| Compound | Space group | Case | experiment | Theory | Remark | Result |
|---|---|---|---|---|---|---|
| 3C-SiC | - | neutral hydrogen interstitial, cell size N_atoms = 32 | undoped SiC (cubic, F-43m): band gap = 2.39 eV (300 K) | GFN1-xTB (tight binding) | doubtful | calculated largest E_g near the Fermi energy 1.748 eV; calculated energy separation between the highest filled and lowest empty states 0.000 eV |
| Ge₆Si₃C | Cm | - | - | LDA | - | formation enthalpy 0.21 eV per atom |